Relaxed structures from a DFT study of these cases:
- a (001) superlattice of rock-salt MgO and ZnO; 1 and 1 cation planes in turn, stress-free
- wurtzite ZnO; stress-free

They can include metastable forms, forms that only their symmetry keeps from distorting, and reference structures, such as a clean host or a free molecule. Many lattices were held, and may come from another functional. Learned potentials proposed many of the starting structures, and made any amorphous part.

A crystal, started in the rock salt structure (MgZnO2), relaxed in PBEsol with the lattice free:
{"group": "P4/mmm", "cell": {"a": 3.001, "c": 4.235}, "sites": [["Mg", "1b", 0, 0, 0.5], ["O", "1a", 0, 0, 0], ["O", "1d", 0.5, 0.5, 0.5], ["Zn", "1c", 0.5, 0.5, 0]]}

A crystal, started in the rock salt structure (MgZnO2), relaxed in r2SCAN+rVV10 with the lattice free:
{"group": "P4/mmm", "cell": {"a": 2.99, "c": 4.222}, "sites": [["Mg", "1b", 0, 0, 0.5], ["O", "1a", 0, 0, 0], ["O", "1d", 0.5, 0.5, 0.5], ["Zn", "1c", 0.5, 0.5, 0]]}

A crystal, started in the rock salt structure (MgZnO2), relaxed in LDA with the lattice free:
{"group": "P4/mmm", "cell": {"a": 2.966, "c": 4.186}, "sites": [["Mg", "1b", 0, 0, 0.5], ["O", "1a", 0, 0, 0], ["O", "1d", 0.5, 0.5, 0.5], ["Zn", "1c", 0.5, 0.5, 0]]}
